Simulation summary

[BEEF-vdW] ZnAgLaSr (Pm, monoclinic): volume = 30.6 Å³ per atom
[DFT-r2SCAN] Cu2O3 (Fdd2), (110) surface, 14.9 Å film (remark: doubtful: the gap is so narrow that the bands may be crossed or inverted): calculated smallest direct gap = 0.088 eV
[DFT-PBEsol] TlSr2NaCl6 (R3, rhombohedral), substitutional zinc impurity at the thallium site (ZnTl), 1/4 substitution: calculated largest energy gap near the Fermi level = 2.222 eV, calculated gap between the highest occupied and lowest unoccupied levels = 0.531 eV
[PET-MAD-S 1.6 (machine-learned potential)] SrMo8C9 (Cc), middle pair (remark: doubtful: the cell, or its vacuum, may be too small for this result): pair interaction energy (negative = attractive) = 0.978 eV
[DFT (LDA)] Pb3SeTe2(010) slab (Pmmn, orthorhombic), thickness t = 9.5 Å: E_vac − E_CBM = 4.16 eV
[DFT-HSE06] Nb5Se4 (I4/m, tetragonal), substitutional hafnium impurity at the niobium site (HfNb) (12-fold site), 1/15 substitution: ΔE_sub = 0.04 eV
[DFT-HSE06] MoRh4Pt4 (I4/mmm), (110) surface, 11.5 Å film: electron work function = 5.14 eV
[HISS] Si2GeSn (Fmm2), (100) surface, 12.1 Å film, hydrogen-capped: calculated band gap = 1.30 eV